Calculated properties

With PBEsol+DMFT, we obtain for a two-dimensional (2D) nanosheet of ZrVS$_2$Se$_2$ [P2/m] (1-layer slab) a maximum PM-phase persistent d-shell moment of 1.064 μ_B, a maximum instantaneous local moment of a d shell of 1.958 μ_B and a quasiparticle mass enhancement of 1.870.
Calculations on FeCoAl$_2$ [Pmma] with PBEsol+DMFT yield a maximum PM-phase persistent d-shell moment of 0.505 μ_B and a maximum instantaneous local moment of a d shell of 1.690 μ_B.
Calculations on Zn substituting for Ga (next to 5 Ga) in BaCoGa6 [P4/mmm] (16.7% Zn) with PBEsol+DMFT yield a maximum PM-phase persistent d-shell moment of 0.379 μ_B and a maximum instantaneous local moment of a d shell of 1.416 μ_B.
With PBEsol+DMFT, we obtain for Co$_3$Ni [P-6m2] a maximum PM-phase persistent d-shell moment of 0.748 μ_B and a maximum instantaneous local moment of a d shell of 1.605 μ_B.
Calculations on MnFe$_4$Pt$_4$Ni [P4mm] with PBEsol+DMFT (remark: not the ground state) yield a maximum PM-phase persistent d-shell moment of 3.725 μ_B and a maximum instantaneous local moment of a d shell of 3.855 μ_B.
With PBEsol+DMFT, we obtain for a two-dimensional (2D) nanosheet of Ni$_5$SiSe$_2$ [I4/mmm] (2-layer stack) a maximum PM-phase persistent d-shell moment of 0.087 μ_B, a maximum instantaneous local moment of a d shell of 1.025 μ_B and a quasiparticle mass enhancement of 1.333.
Calculations on a $\mathrm{Sb_{Se}}$ center (site 8 of 9) in VPt$_4$SSe$_9$ [P3m1] (sublattice concentration 1/27) with PBEsol+DMFT yield a maximum PM-phase persistent d-shell moment of 1.627 μ_B and a maximum instantaneous local moment of a d shell of 2.244 μ_B.
With PBEsol+DMFT, we obtain for wolframite-type indium vanadate a maximum PM-phase persistent d-shell moment of 0.012 μ_B and a maximum instantaneous local moment of a d shell of 1.453 μ_B.
Calculations on CaRuO3 [P6322] with PBEsol+DMFT yield a maximum PM-phase persistent d-shell moment of 0.818 μ_B, a maximum instantaneous local moment of a d shell of 1.691 μ_B and a quasiparticle mass enhancement of 1.944.
Calculations on a $\mathrm{Pt_{Mn}}$ center in manganese aluminum (MnAl) [Pm-3m] (doped with 25% platinum) with PBEsol+DMFT yield a maximum PM-phase persistent d-shell moment of 2.301 μ_B and a maximum instantaneous local moment of a d shell of 2.816 μ_B.
With PBEsol+DMFT, we obtain for L21 MnCu$_2$Al a maximum PM-phase persistent d-shell moment of 3.250 μ_B and a maximum instantaneous local moment of a d shell of 3.440 μ_B.
With PBEsol+DMFT, we obtain for TiSn$_3$S$_4$Se$_4$ [C2] a maximum PM-phase persistent d-shell moment of 0.047 μ_B and a maximum instantaneous local moment of a d shell of 1.417 μ_B.
With PBEsol+DMFT, we obtain for a neutral Ti-on-Fe antisite in Ti2FeIr [Fm-3m] (32-atom cell) a maximum PM-phase persistent d-shell moment of 0.826 μ_B and a maximum instantaneous local moment of a d shell of 1.864 μ_B.
Calculations on a $\mathrm{Fe_{Al}}$ center (next to 9 Al and 3 Mn) in Mn$_5$Al$_8$ [R3m] (sublattice concentration 1/16) with PBEsol+DMFT yield a maximum PM-phase persistent d-shell moment of 0.842 μ_B and a maximum instantaneous local moment of a d shell of 2.107 μ_B.
Calculations on ZrTi$_2$Co$_6$P$_6$ [Fmmm] with PBEsol+DMFT yield a maximum PM-phase persistent d-shell moment of 0.262 μ_B, a maximum instantaneous local moment of a d shell of 1.642 μ_B and a quasiparticle mass enhancement of 1.440.
Calculations on the (110) face of LiNbFeSn [F-43m] (8.6 Å slab) with PBEsol+DMFT yield a maximum PM-phase persistent d-shell moment of 1.570 μ_B, a maximum instantaneous local moment of a d shell of 2.193 μ_B and a quasiparticle mass enhancement of 2.587.
With PBEsol+DMFT, we obtain for a (001) thin film of Pd$_4$Ni (roughly 9 Å in thickness, corresponding to a {100} face of the cubic parent) a maximum PM-phase persistent d-shell moment of 0.692 μ_B, a maximum instantaneous local moment of a d shell of 1.072 μ_B and a quasiparticle mass enhancement of 1.644.
With PBEsol+DMFT, we obtain for the (110) face of MgZrNi$_2$ [Fm-3m] (4.4 Å slab) a maximum PM-phase persistent d-shell moment of 0.048 μ_B, a maximum instantaneous local moment of a d shell of 0.985 μ_B and a quasiparticle mass enhancement of 1.125.
Calculations on a $\mathrm{Ni_{Sb}}$ center (next to 3 Se and 3 Te) in Sb$_2$Se$_2$Te [R3m] (sublattice concentration 1/14) with PBEsol+DMFT yield a maximum PM-phase persistent d-shell moment of 0.612 μ_B and a maximum instantaneous local moment of a d shell of 1.033 μ_B.
Calculations on a neutral Co-on-Hf antisite in HfCo2Ga [Fm-3m] (32-atom cell) with PBEsol+DMFT yield a maximum PM-phase persistent d-shell moment of 1.654 μ_B and a maximum instantaneous local moment of a d shell of 1.902 μ_B.
With PBEsol+DMFT, we obtain for CaCuPtO$_4$ [Imma] a maximum PM-phase persistent d-shell moment of 0.927 μ_B and a maximum instantaneous local moment of a d shell of 0.973 μ_B.
With PBEsol+DMFT, we obtain for Y$_3$Fe$_2$Ge$_7$ [P2/m] a maximum PM-phase persistent d-shell moment of 0.295 μ_B and a maximum instantaneous local moment of a d shell of 1.712 μ_B.
Calculations on ZrFeNi$_2$Pd$_2$ [Imm2] with PBEsol+DMFT yield a maximum PM-phase persistent d-shell moment of 2.791 μ_B and a maximum instantaneous local moment of a d shell of 2.880 μ_B.
Calculations on Ta$_3$MoC$_2$ [P3m1] with PBEsol+DMFT yield a maximum PM-phase persistent d-shell moment of 0.017 μ_B and a maximum instantaneous local moment of a d shell of 1.745 μ_B.
With PBEsol+DMFT, we obtain for Ti$_2$Cr$_2$C$_3$N [R-3m] a maximum PM-phase persistent d-shell moment of 0.423 μ_B, a maximum instantaneous local moment of a d shell of 1.963 μ_B and a quasiparticle mass enhancement of 1.468.
Calculations on a $\mathrm{Co_{Ga}}$ center in L12 Fe$_3$Ga [Pm-3m] (sublattice concentration 1/8) with PBEsol+DMFT yield a maximum PM-phase persistent d-shell moment of 1.658 μ_B and a maximum instantaneous local moment of a d shell of 2.260 μ_B.
With PBEsol+DMFT, we obtain for a Rb-for-Ba substitution in RuScBa2O6 [Fm-3m] (sublattice concentration 1/6) (remark: not the ground state) a maximum PM-phase persistent d-shell moment of 2.152 μ_B and a maximum instantaneous local moment of a d shell of 2.530 μ_B.
With PBEsol+DMFT, we obtain for the (10-10) face of CrRhAs [P-62m] (16.6 Å slab) (remark: not the ground state) a maximum PM-phase persistent d-shell moment of 4.244 μ_B and a maximum instantaneous local moment of a d shell of 4.345 μ_B.
With PBEsol+DMFT, we obtain for Mn$_2$Ir$_2$Co$_2$GaSi [P-4m2] a maximum PM-phase persistent d-shell moment of 3.626 μ_B and a maximum instantaneous local moment of a d shell of 3.776 μ_B.
With PBEsol+DMFT, we obtain for NiZrGeAs [P4/nmm] a maximum PM-phase persistent d-shell moment of 0.136 μ_B and a maximum instantaneous local moment of a d shell of 0.979 μ_B.
With PBEsol+DMFT, we obtain for the (001) face of GdTiO$_3$ [Pnma] (8.0 Å slab) a maximum PM-phase persistent d-shell moment of 0.525 μ_B, a maximum instantaneous local moment of a d shell of 1.353 μ_B and a quasiparticle mass enhancement of 2.121.
With PBEsol+DMFT, we obtain for the (010) face of MnOF$_2$ [P2$_1$/c] (12.3 Å slab) a maximum PM-phase persistent d-shell moment of 4.714 μ_B and a maximum instantaneous local moment of a d shell of 4.749 μ_B.